Computed values

formula & symmetry & theory & mean atomic volume [Å³/atom] \\
\hline
TaCo2Al5 & #139 & HISS & 13 \\